vdW-DF2 run on Mg3S2Se2Zn (Cmm2), 1/1 SL finished: cell volume per atom = 25.1 A^3/atom
r2SCAN run on Fe2MnPt (P-6m2) finished: cell volume per atom = 13.7 A^3/atom
PBEsol run on O8Si2TiW (Imm2), 1/1 SL finished: cell volume per atom = 9.3 A^3/atom
PBEsol run on LaOs4Y (F-43m), 1/1 SL finished: cell volume per atom = 18.2 A^3/atom
GAM run on Ag2Au8NbTa (P4/mmm), 1/1 SL finished: cell volume per atom = 18.5 A^3/atom
MS0 run on AsIrLa (I41md) finished: cell volume per atom = 21.8 A^3/atom
rev-vdW-DF2 run on Ge2Po2TeS (P-1), 2 + 2 superlattice finished: cell volume per atom = 28.8 A^3/atom
PET-MAD-S 1.6 (machine-learned potential) run on V3Mo3Sn2 (R-3), 2 + 2 superlattice finished: cell volume per atom = 15.7 A^3/atom